Calculated properties

Calculations on W8SiGe3 in P422 with MACE-MPA-0 (machine-learned potential) yield a C44 of 111.8 GPa, a Poisson's ratio (Voigt–Reuss–Hill average) of 0.367, a longitudinal wave speed c_L in a polycrystal of 5.397 km/s, a S-wave velocity of the polycrystalline material of 2.474 km/s and a Debye temperature from elastic wave velocities of 338.6 K.
Calculations on Sn5SiGe2 in Cm, #8 with PET-MAD-S 1.6 (machine-learned potential) yield a formation energy per atom of 0.1 eV/atom.
With DFT (PBEsol), we obtain for Pt3ZnGa2 in P4/mmm, #123 (remark: without LO-TO splitting) a highest-frequency Γ mode without LO–TO splitting of 197 1/cm.
With r2SCAN+D3(BJ), we obtain for TiMo3S6Te2 in P3m1, #156 a formation energy per atom of -0.9 eV/atom.